Calculated properties

| Formula | Case | Functional | Widest angle at tantalum between Ta–Cl and Ta–N bonds [°] |
|---|---|---|---|
| gaseous TaCl4(NiPr2) | name: tetrachloro(diisopropylamido)tantalum | ωB97X-D3(BJ) | 120 |